DFT results

tetragonal Ti₂SiPTe₂ (space group No. 115) by rVV10 -> energy of formation -0.6 eV per atom
tetragonal Mn₂FeCoC₄ (space group No. 82), [001] axis strained uniaxially by -3.6% by optB86b-vdW -> density of states within about 0.2 eV of the Fermi level 0.465 states/eV per atom, spin polarisation near the Fermi level -86.63 %, largest spin moment on one atom 0.684 μB